## a-InGaZnO$_4$ (cooling rate 3 K/ps), In atom (bonded to 6 O; 3.62 Å from the defect) at interstitial H (charge -1; as H on metal; nearest metals Zn at 1.7 Å, In at 1.8 Å, In at 2.8 Å, Ga at 3.3 Å and Zn at 3.5 Å)
DFT (r2SCAN) results
remark: not checked against measurements; a learned potential made the glass; usually not the lowest form at this charge; without the cell's charged background, about 0.2 eV higher per unit of positive charge; with the core hole its sign may differ
initial-state In 1s core-level binding energy shift relative to the In average in the defect-free film: 0.11 eV
In 1s binding energy shift in the initial-state approximation, relative to the same atom without the defect: -0.14 eV